Simulation summary

| crystal | system | theory | result |
|---|---|---|---|
| the second transition state in the aqueous cleavage of the Ta-O bond of TaO(OH)2-OTaO(OH)2 (a cluster model of Ta2O5) by HF2⁻ | 1 further explicit water, etchant at 1 mol/L, a path on which the metal first binds the new group; at this point: Ta-F forms and H transfer | B3LYP-D4/C-PCM | distance between the central Ta and the leaving O 1.878 Å; unsigned wavenumber of the imaginary mode 77 cm^-1; length of the forming Ta–F bond 3.072 Å; attack angle relative to the bond to the leaving group 75 deg |
| gas-phase protolysis TaH3Cp2 + CH3C(O)OH → TaH3(CH3C(O)O)Cp + CpH | - | ωB97X-D3(BJ) | r(Ta–O) for the bond formed in the first product 2.15 Å; BO_Mayer(Ta–O) of the new bond in product 1 1.00; charge on Ta in the first product from Hirshfeld population analysis 0.41 e; length of the new hydrogen–carbon bond in the second reaction product 1.11 Å; Mayer bond index for the H-C bond formed in the second product 0.92 |
| third intermediate, HF<sub>2</sub>⁻(aq) cleavage of Ta-O in TaO(OH)<sub>2</sub>-OTaO(OH)<sub>2</sub> (cluster model of Ta<sub>2</sub>O<sub>5</sub>) | 4 further explicit waters, etchant at 1 mol/L, a path on which the metal first binds the new group; at this point: with the bond whole and a new group other than water on the metal | B3LYP-D4/C-PCM | distance between the central Ta and the leaving O 2.099 Å |
| ligand redistribution TaH<sub>3</sub>(CH<sub>3</sub>O)<sub>2</sub>(g) + AlH<sub>3</sub>(g) → TaH<sub>4</sub>(CH<sub>3</sub>O)(g) + AlH<sub>2</sub>(CH<sub>3</sub>O)(g) | - | ωB97X-D3(BJ) | bond length r(Ta–O) (reactant 1, reacting bond) 1.86 Å; Mayer bond order (MBO) of the reactive Ta–O bond in the first reactant 1.14; Hirshfeld charge of Ta in the first reactant 0.59 e; length of the reacting Al–H bond in the second reactant 1.59 Å; Mayer bond order of the reacting Al-H bond in the second reactant 0.95; Hirshfeld charge of the aluminum atom in the second reactant 0.49 e |